First-principles data

an unsupported 5-cation-layer ZrO2 (111) slab cleaved from the monoclinic P21/c phase (with 1 adsorbed H2O per face in a 49 Å² surface unit cell) was studied in one-shot HSE06 on r²SCAN+rVV10 orbitals and geometries (remark: this method missed its lab check; sensitive to the arrangement of H; the k-mesh can miss a band edge), where its ionisation energy from the bulk band edge (mean of both faces) equals 7.78 eV.
Within r²SCAN+rVV10, an unsupported 16-cation-layer HfO2 (110) slab cleaved from the monoclinic P21/c phase (bare surfaces) (remark: not checked against measurements; the k-mesh can miss a band edge) is found to have a mean ionization potential (IP) of the top and bottom surfaces of 6.08 eV, a mean of the top- and bottom-surface EAs of 1.77 eV and a calculated bandgap (counting any surface states) of 4.31 eV.
Within one-shot HSE06 on r²SCAN+rVV10 orbitals and geometries, an unsupported 6-cation-layer Hf0.5Zr0.5O2 (001) slab cleaved from the monoclinic P21/c phase (Hf/Zr alternating plane by plane, 1×2 in-plane cell, unpassivated) (remark: not checked against measurements; the k-mesh can miss a band edge) is found to have a mean ionization potential (IP) of the top and bottom surfaces of 8.68 eV, a mean of the top- and bottom-surface EAs of 3.05 eV and a calculated bandgap (counting any surface states) of 5.63 eV.